Within r2SCAN+rVV10, 4H-SiC(0001), with one H on each top Si atom, after replacing 3.1 H per nm² by F (lateral cell area of 0.98 nm²) (remark: on the hexagonally stacked one of this polytype's two terraces; this method missed its lab check on level shifts) is found to have a vacuum-referenced VBM of the slab's upper half of -6.94 eV and a conduction band minimum of the slab's upper half relative to vacuum of -3.90 eV.

Within HSE06 ΔSCF on r2SCAN geometries, an O atom (neighbours Zn at 1.94 Å (which has 4 O), Zn at 2.04 Å (4 O), In at 2.16 Å (5 O), In at 2.17 Å (6 O); 3.98 Å from the defect) at an O vacancy (charge 0; the missing O was bonded to 1 In, 1 Ga and 1 Zn; nearest metals Zn at 1.6 Å, Ga at 1.9 Å, In at 1.9 Å, Ga at 2.6 Å and Ga at 3.0 Å) in InGaZnO₄ in the amorphous state (remark: not checked against measurements; a learned potential made the glass) is found to have a ΔBE(O 1s) relative to the O mean in the defect-free film of -0.81 eV.

The reaction N-H* + Ti(OiPr)4 → N-Ti(OiPr)3* + iPrOH (first ligand exchange) on β-Si₃N₄(0001) surface with 6.0 NH₂/nm² and 6.0 NH/nm² (1.50 nm² slab cell) was studied in ωB97M-V//r2SCAN+rVV10 (remark: r2SCAN+rVV10 missed its lab check on barriers), where its activation energy from the adsorbed state equals 0.86 eV, its ΔE‡ measured from the infinitely separated reactants equals -0.29 eV, its reverse activation barrier measured from the adsorbed final state equals 0.36 eV and its overall activation energy, largest rise from any state to a later one, with desorption included equals 1.10 eV.

Within optB88-vdW//r2SCAN+rVV10, the reaction Ru(tmm)(CO)3 → Ru(tmm)(CO)2* + CO* (Ru(tmm)(CO)3 = tricarbonyl(trimethylenemethane)ruthenium) at a full inhibitor layer of HCOOH (bound by HCOOH → CHO2* + ½ H2; 7.6 per nm²), less one molecule per cell, on bare Ru(0001) surface (lateral cell area: 1.57 nm²) (remark: not checked against measurements; the inhibitors move aside, over an unknown barrier) is found to have a ΔE_rxn (separated reactants → adsorbed products) of -0.34 eV.

The reaction Al-O + CH3OH → Al-OCH3 + H-O of one molecule with one Al-O bond in amorphous Al2O3 (at one 1.72 Å bond picked for a low product, with the attacked Al bonded to 4 O, and the leaving O to 3 Al at angles of 127° and 148° to the bond) was studied in r2SCAN+rVV10 (remark: a learned potential made the glass; other bonds change too; the molecule falls apart with no barrier; the attacked bond doesn't fully break), where its ZPVE contribution to the reaction energy ΔE_r (w.r.t. the gas-phase reactant and guest-free glass) equals 0.15 eV.

Within B2GP-PLYP-D3(BJ)//ωB97X-D3(BJ), the gas-phase dissociative ionization e⁻ + CuF(dmap) → Cu(dmap)⁺ + F + 2 e⁻ (dmap: 1-dimethylamino-2-propoxo) (remark: not checked against measurements) is found to have a 0 K thermochemical limit for the reaction of 11.55 eV.

cubic PtAl₂ (Fm3̄m) (fluorite, sheared on the (001) plane in the [100] direction, all other stresses relaxed to zero) was studied in PBEsol, where its true shear stress τ at γ = 1.4% equals 0.68 GPa, its true shear stress τ at γ = 3.5% equals 1.62 GPa, its true shear stress τ at γ = 7% equals 2.61 GPa and its true shear stress τ at γ = 8.8% equals 3.02 GPa.

An O atom (bonded to 2 In and 2 Ga; 3.59 Å from the defect) at an O vacancy holding one H (charge +1; as H on metal; the missing O was bonded to 3 In and 1 Ga; nearest metals In at 2.1 Å, Ga at 2.1 Å, In at 2.4 Å, In at 2.6 Å and In at 3.3 Å) in amorphous In-Ga-O with In:Ga = 2:1 was studied in LAK on r2SCAN geometries (remark: such values missed their lab check; a learned potential made the glass), where its oxygen-17 quadrupolar coupling C_Q equals 3.71 MHz.

An O atom (neighbours In at 2.12 Å (which has 6 O), In at 2.14 Å (6 O), In at 2.20 Å (5 O), In at 2.25 Å (6 O); 2.53 Å from the defect) at interstitial H (charge -1; as H on metal; nearest metals In at 1.9 Å, In at 1.9 Å, In at 2.5 Å, In at 2.8 Å and Zn at 3.3 Å) in amorphous In-Ga-Zn-O (In:Ga:Zn = 5:1:3) was studied in LAK ΔSCF on r2SCAN geometries (remark: not checked against measurements; a learned potential made the glass; usually not the lowest form at this charge; without the cell's charged background, about 0.2 eV higher per unit of positive charge), where its ΔBE(O 1s) relative to the O mean in the defect-free film equals -0.75 eV.

Within r2SCAN+rVV10, atomic H adsorbed on bare α-quartz SiO2(0001), closed by siloxane bridges (coverage 0.70 per nm²) (remark: not checked against measurements) is found to have an adsorption energy (negative if bound) of -0.05 eV and an adsorption energy using one-half the total energy of free H₂ as the zero of 2.28 eV.

Within ωB97M-V//ωB97X-D3(BJ), the gas-phase dissociative electron attachment e⁻ + BF3(SMe2) → BF2(SMe2)⁻ (as loosely held pieces) + F (remark: not checked against measurements) is found to have a 0 K thermochemical limit for the reaction of 6.21 eV.

Within HSE06 on r2SCAN geometries, an In atom (bonded to 6 O; 3.24 Å from the defect) at interstitial H (charge +1; as a hydroxyl; nearest metals Ga at 2.4 Å, Ga at 2.5 Å, Ga at 2.5 Å, Ga at 2.7 Å and In at 3.2 Å) in amorphous In-Ga-Zn-O (In:Ga:Zn = 1:3:2) (remark: such values missed their lab check, which had only other elements; a learned potential made the glass) is found to have a quadrupole coupling constant C_Q of ¹¹⁵In of -315 MHz.